compound	space group	case	theory	remark	result
gaseous Hf(EtCp)(NMe2)	-	name: (dimethylamido)(ethylcyclopentadienyl)hafnium	G0W0@ωB97X-D3(BJ)//ωB97X-D3(BJ)	not checked against measurements; spin-contaminated	IE of occupied level 7, numbered from the top with degenerate levels merged 12.7 eV; IE of occupied level 8, numbered from the top with degenerate levels merged 13.2 eV; IE of occupied level 9, numbered from the top with degenerate levels merged 13.6 eV; IE of occupied level 10, numbered from the top with degenerate levels merged 13.6 eV; IE of occupied level 11, numbered from the top with degenerate levels merged 14.6 eV; IE of occupied level 12, numbered from the top with degenerate levels merged 14.7 eV
zinc-blende silicon carbide	-	indium-on-carbon substitution, charge +1, 2 unpaired electrons	HSE06 (partly with r²SCAN force constants) + T-matrix	not checked against measurements; the defect's scattering is probably a little low; a charged defect's resonance can depend on the cell's size; leaves out scattering by the defect's spin or reorientation; rough, as its electronic state depends on the k-points	lowest phonon resonance frequency (sharp or broad resonance) in the scattering phase shifts 2.8 THz
Nb4N3	I4/mmm	one B atom captured by the Nb monovacancy, the lowest of the inequivalent Nb sites	PBEsol on rescaled r²SCAN geometries	not checked against measurements; a site further from the vacancy may bind it more	log₁₀ cv for 50% B trapping at 100 °C (cv in vacancies per host atom) 0.4; log₁₀ cv for 50% B trapping at 400 °C (cv in vacancies per host atom) -0.2; log₁₀ cv for 50% B trapping at 800 °C (cv in vacancies per host atom) -0.5
amorphous indium zinc oxide with an atomic In:Zn ratio of 1:5	-	O atom (bonded to 1 In and 3 Zn; 3.89 Å from the defect) at interstitial H (charge -1; as a hydroxyl; nearest metals Zn at 2.0 Å, Zn at 2.3 Å, Zn at 2.5 Å, Zn at 2.5 Å and Zn at 2.8 Å)	r2SCAN	not checked against measurements; a learned potential made the glass; it may ionize in a larger cell; metals trap two of the electrons, and in HSE06 such forms are almost never as stable as charge +1; without the cell's charged background, about 0.2 eV higher per unit of positive charge; with the core hole its sign may differ	initial-state O 1s binding energy relative to the average for oxygen in the defect-free film -0.09 eV; initial-state contribution to the O 1s binding energy shift, referenced to the same atom with no defect present -0.10 eV
magnesium substituting for Sc at the Σ11 (113)[1-10] symmetric tilt grain boundary in L1₂ Al3Sc	-	0.9 solute atoms per nm²	r2SCAN	not checked against measurements	lowest segregation energy relative to the same kind of site in bulk Al3Sc (negative if bound) -0.67 eV
α-Al2O3	R-3c	F on O's site next to Y on Al's site, in its lowest form at each charge	HSE06	not checked against measurements	relaxation volume of the defect with charge -1, electron chemical potential at the VBM 18.7 Å³; ΔV_rel (q = -1, EF = EC) 10.5 Å³; change in formation energy per unit tensile biaxial strain in the (001) plane for charge state -1 with the Fermi level at the valence band maximum -724 meV/%; strain derivative of the defect formation energy for uniaxial stress along [100] (tensile strain positive), charge state -1, EF at the VBM, minimum over defect orientations -297 meV/%; max. dE_f/dε over orientations (uniaxial stress ∥ [100], tensile ε > 0, q = -1, EF = E_VBM) -185 meV/%
beta-gallium(III) oxide	C2/m	cadmium-on-gallium substitution, charge +1, spin 1, on the Ga site with 6 O at a mean 2.00 Å, about Cs symmetry, nucleus: O with 3 Ga at 1.88 to 2.04 Å and 1 Cd at 2.20 Å, 2.78 Å from the atom with the most spin, mean of 2 alike	HSE06	-	smallest-magnitude principal value of the ¹⁷O hyperfine tensor 0.03 MHz; ¹⁷O A-tensor eigenvalue of intermediate magnitude -0.25 MHz; ¹⁷O principal hyperfine coupling constant (largest in magnitude) -27.6 MHz; core-polarisation term of the isotropic ¹⁷O HFCC 7.82 MHz
ZrSSe (Se-Zr-S upward) on SnS2, AbC CaB stacked heterobilayer	-	sites lettered from the bottom, anions in capitals, strained to a common lattice	LDA	not checked against measurements	stacking energy relative to AbC AbC 93.99 meV per unit cell; vertical distance between the nearest atomic planes of adjacent layers 3.546 angstrom; potential step ΔV (upper minus lower vacuum) -92.6 mV
reaction Cu(hfac)(cod)* + H* → Cu(cod)* + Hhfac* on Al/Cu-terminated η2-CuAl(001) (axes b < c < a)	-	Hhfac: hexafluoroacetylacetone (enol), cod: 1,5-cyclooctadiene, hfac: hexafluoroacetylacetonate	harmonic transition-state theory on RPBE//rev-vdW-DF2	an adsorbed state has a lower form, perhaps behind a barrier; a lower path, on which other bonds change too, may exist; the path's real top is probably higher; probably too high; only an estimate, as no saddle converged	log₁₀(k1/s⁻¹), forward step, per site with θ = 1 for each adsorbed reactant, T = 200 °C -0.9; log₁₀(k1/s⁻¹), forward step, per site with θ = 1 for each adsorbed reactant, T = 300 °C 1.8; log₁₀(k1/s⁻¹), forward step, per site with θ = 1 for each adsorbed reactant, T = 400 °C 3.6
bare (10-10) face of GaN	-	Si atom (bonded to 3 Cl and Si, and to N of the surface) of intact adsorbed Si2Cl6, coverage 1.01 per nm²	r²SCAN+rVV10	partly dissociated, with a bond stretched by over 18%; at best metastable, as a reacted form is lower	shortest Si–Cl bond 2.09 angstrom; length of the longest silicon–chlorine bond 2.48 angstrom; length of the Si–Si bond 2.39 angstrom; Si(adsorbate)-N(surface) bond distance 1.76 angstrom; height h above the top non-H atom of the adsorbate-free slab 1.9 angstrom
C-type yttria	-	zirconium-on-yttrium substitution, on the Y site with 6 O neighbours at a mean 2.28 Å, net spin 1 μB at charge 0 and 0 μB at charge -1, in a metastable form at charge -1	HISS	a lower electronic state was found; the host also self-traps holes; such values missed their lab check	emission linewidth at 0 K for hole capture by the -1 charge state 0.49 eV
rutile titania	P42/mnm	zinc-on-titanium substitution, net spin 1 μB at charge -1 and 0 μB at charge -2	HSE06	one charge is never the lowest (negative U); depends on the cell's size; the host itself traps this carrier about as well	double acceptor level (-1/-2) above Ev 0.32 eV; double acceptor level (-1/-2) below Ec 3.10 eV
wurtzite ZnO	P63mc	Ag on Zn's site next to interstitial Li, charge +1, spin 1/2, about Cs symmetry, nucleus: Zn with 4 O at 1.94 to 2.03 Å, 2.79 Å from the atom with the most spin	r²SCAN on HSE06 geometries	the isotropic part lacks core polarization	a_iso(⁶⁷Zn) -10.2 MHz; axial hyperfine parameter b(⁶⁷Zn) (where A∥ = a + 2b) -1.65 MHz
a shorted capacitor of polar (Pca21) Hf0.5Zr0.5O2 (001) between N-ended TiN(111) electrodes	-	8 cation planes thick, ordered alloy, rock-salt TiN strained to fit the film, abrupt single-domain model, polarization counted from cubic fluorite, with 1/2 O removed for each outermost cation at its top interface, polarized toward the top interface	r²SCAN+rVV10	not checked against measurements; an electrode reconstructed; an electrode reconstructed in the reference capacitor; includes any change in the interface's reconstruction	uncorrected energy cost of removing oxygen from the stoichiometric interface, with O2 at 0 K as reference 2.49 eV per O removed
Ga interstitial near the amorphous Al2O3/amorphous InGa3Zn2O8 interface	-	5.2 Å into the amorphous Al2O3 from interface 2, bonded to 4 O at charge +3, bonded to 1 O at charge +1	HSE06	one site in one model	total spin magnetic moment (q = +1) 0.00 μ_B; nearest-neighbour distance of the Ga atom (Ga–O), q = +1 2.030 angstrom; intrinsic atomic orbital (IAO) partial charge of Ga in charge state +1 0.56 e
amorphous In-Ga oxide (In:Ga = 1:5)	-	O atom (bonded to 3 Ga; 2.39 Å from the defect) at interstitial H (charge -1; as H on metal; nearest metals Ga at 1.6 Å, Ga at 1.9 Å, Ga at 2.6 Å, Ga at 2.9 Å and Ga at 3.0 Å)	r2SCAN	such values missed their lab check; a learned potential made the glass; usually not the lowest form at this charge	¹⁷O C_Q 4.81 MHz; asymmetry ηQ of the quadrupole coupling tensor 0.70
amorphous SiO2 network averaging 1/6 OH group per Si atom (model stoichiometry Si36O75H6)	-	reaction Si-O + H2S → Si-SH + H-O of one molecule with one Si-O bond, at one 1.61 Å bond picked for a low product, with the attacked Si bonded to 4 O, and the leaving O to 2 Si at an angle of 141° to the bond, at the transition state	r²SCAN+rVV10	the glass is a bond-switching model	net charge on the attacked Si by Bader partitioning 3.16 e; Bader charge of the leaving oxygen -1.52 e; Bader charge of the molecule-derived S -0.41 e; QTAIM charge of the transferred H atom 0.42 e
polar orthorhombic (Pca21) HfO2 with Y on 6.25% of the cation sites and compensating vacancies on 1.56% of the O sites	-	(111) film at +1% biaxial strain, one quasi-random Hf30Y2O63 cell, uniform polarization reversal with oxygen crossing the cation planes, through Pbcm	r²SCAN+rVV10	-	VTS per cation 33.31 Å³; calculated band gap (at the transition state) 3.87 eV
tin interstitial in amorphous Ru50Zr50	-	relaxed from the largest voids, mean over sites	r2SCAN	a learned potential made the glass	atoms-in-molecules (AIM) charge on Sn at the saddle of the easiest diffusion jump -0.55 e; volume enclosed by the zero-flux surfaces around Sn at the lowest-barrier hop's saddle point 23.7 Å³; on-site magnetic moment of tin at the saddle point of the lowest-activation-energy hop 0 μ_B; first-neighbor distance of Sn at the saddle of the hop with the lowest activation energy 2.64 angstrom
hydroxylated α-cristobalite SiO2(101) (single silanols, 4.9 OH/nm²)	-	band of the Si-O stretch of OH bonded to Si (mixed with the motion of the slab's own bonds; 4 modes per cell) at the reacting site after the step O-H* + SiMe3Cl → O-SiMe2Cl* + CH4, 1.6 nm² cell	PBEsol	not checked against measurements; the product may have lower forms	absolute IR intensity A per cell (E-field perpendicular to the surface) 69 km/mol
dissociation of adsorbed AlI3 into AlI2* and I* on Al-terminated Al3Ti(110) bearing 3.6 CH3CH(CH3)O per nm²	-	1.4 nm² cell	rev-vdW-DF2	this method missed its lab check on clean surfaces' barriers; the saddle has no imaginary mode on a rigid slab; the layer rearranges into a higher form than its reference, and a lower one may exist	transition-state energy relative to that on the clean surface, both referenced to the gas phase 1.44 eV
the aqueous oxidation of the Si-Si bond of SiH(NH2)2-SiH3 (a cluster model of silicon-rich nitride) by HO2⁻	-	3 further explicit waters, etchant at 1 mol/L, an alternative to the lowest path found, multistep oxidation	PBE0-D3(BJ)/SMD//B3LYP-D4	this method missed its lab check	largest free energy barrier at 25 °C measured from the reactants or any preceding minimum 37.5 kJ/mol
F elimination from adsorbed SiClF3 to adsorbed SiClF2 on Si-terminated ZrSi2(021) (lattice axes c < a < b)	-	-	optB88-vdW//rev-vdW-DF2	the same calculation in rev-vdW-DF2 missed its lab check; the saddle is mainly another motion than the bond's breaking	reaction barrier measured from the adsorbed reactant 0.35 eV; transition-state level on the energy profile, with the gas-phase reactant as zero 0.02 eV
NiAl (nickel monoaluminide)	Pm-3m	Si–O complex, with Si substituting for Al and O sitting off-center in the Ni vacancy,, CsCl type structure, 108-site supercell	r2SCAN	-	distance between the silicon and oxygen atoms in the most energetically favorable arrangement found 3.79 angstrom
V_Ge near the SiO2/Si0.5Ge0.5(001) interface with Si0.5Ge0.5 coherently strained to Si	-	6.4 Å into the Si0.5Ge0.5 from interface 1, at a site bonded to 2 Ge + 2 Si	HSE06	one site in one model	total spin magnetic moment (q = -3) 1 μ_B; shortest Si-Ge distance across the vacancy in charge state -3 2.93 angstrom; Hirshfeld spin on the main spin-bearing atom, Si, q = -3 0.22 μ_B
added chlorine atom in amorphous Ru80P20	-	in one cell, at the highest saddle of the easiest endless path, with nearby atoms Ru 2.20, Ru 2.24, Ru 2.24, Ru 2.27, Ru 2.29, Ru 2.74 Å away, without zero-point energy	PBEsol on rescaled r²SCAN geometries	not checked against measurements; a most stable site has a host atom moved to another place, and a lower one may have been missed; for H in metallic glasses such barriers are mostly above the measured ones; a learned potential made the glass	Ea,diff 2.60 eV
Ta2O5 glass	-	reaction Ta-O + HBr → Ta-Br + H-O of one molecule with one Ta-O bond, at one 1.93 Å bond picked as typical, with the attacked Ta bonded to 5 O, and the leaving O to 2 Ta at an angle of 135° to the bond	r²SCAN on r²SCAN+rVV10 geometries	the same calculation in r2SCAN+rVV10 missed its lab check on reaction energies; a learned potential made the glass; other bonds change too; the search is unsure in glasses with a metal; the molecule falls apart with next to no barrier; the attacked bond doesn't fully break; includes a lasting rearrangement of the glass	net reaction energy E_rxn (reference: molecule in vacuum and empty glass matrix, negative values favorable) 1.99 eV
reaction Ru(Me-amd)2(CO)2* → Ru(Me-amd)2(CO)* + CO* on Ru(0001) precovered with 4.4 C2H5 per nm²	-	1.59 nm² cell, Me-amd: N,N'-dimethylacetamidinate	optB88-vdW//rev-vdW-DF2	the same calculation in rev-vdW-DF2 missed its lab check on clean surfaces' barriers; the barrier may be too high, as the path starts above the reactants' lowest state; the layer rearranges into a higher form than its reference, and a lower one may exist; the search may have missed a lower arrangement of the layer	transition-state level on the energy profile, with the gas-phase reactant as zero -1.68 eV
transition state of the gas-phase ligand exchange Sc(Me-amd)Cp2 + SiH2Cl2 → ScCp2Cl + SiH2ClN(C(CH3)(NCH3))(CH3)	-	singlet path, step 1 of 2; Me-amd: N,N'-dimethylacetamidinate	ωB97X-D3(BJ)	-	imaginary frequency ν‡ (absolute value) 51 cm-1; d(Sc–Si) of the additional bond between the reactants 3.04 angstrom; Sc-Si MBO (additional reactant–reactant bond) 0.19; d(Sc–H) of the additional bond between the reactants 1.93 angstrom; Sc-H MBO (additional reactant–reactant bond) 0.28; Hirshfeld group charge Q of the atoms originating from the first reactant 0.26 e
amorphous gallium zinc oxide with an atomic Ga:Zn ratio of 5:1	-	O atom (neighbours Ga at 1.82 Å (which has 4 O), Ga at 1.86 Å (3 O), Zn at 1.95 Å (3 O); 2.93 Å from the defect) at an O vacancy (charge 0; the missing O was bonded to 3 Ga; nearest metals Ga at 1.4 Å, Ga at 1.6 Å, Ga at 2.6 Å, Ga at 3.3 Å and Ga at 3.3 Å), 1 eV broadening, energy scale calibrated to ZnO's measured peak	r²SCAN with half a core hole	such values missed their lab check; a learned potential made the glass; includes a lasting rearrangement of the glass	oxygen K-edge XAS onset (0.25 Mb cross-section threshold) 532.78 eV; spectral centroid Ec of the oxygen K-edge absorption in the range 528 to 548 eV 539.28 eV; location of the 1st of 3 maxima in the O K-edge absorption cross-section 534.7 eV; O K-edge XAS peak position (peak 2 of 3) 538.0 eV; O K-edge XANES peak position (peak 3 of 3) 541.2 eV
InN (space group P63mc) doped with 2.0×10²¹ cm⁻³ C (6.25% of the In sublattice)	-	periodic array of neutral dopants, at the undoped r2SCAN lattice, site symmetry m, no spin-orbit coupling	r2SCAN	not checked against measurements; the host is distorted throughout the cell	VBM energy of the doped crystal relative to the pristine VBM, after alignment at the host cores -0.003 eV; VBM spectral weight 52 %; carbon character of the valence band edge 0.2 %
amorphous indium zinc oxide with an atomic In:Zn ratio of 1:2	-	O atom (bonded to 2 In and 2 Zn at 1.96 to 2.20 Å), defect-free, quenched sample 3	LAK on r²SCAN geometries	such values missed their lab check; a learned potential made the glass	¹⁷O C_Q 2.41 MHz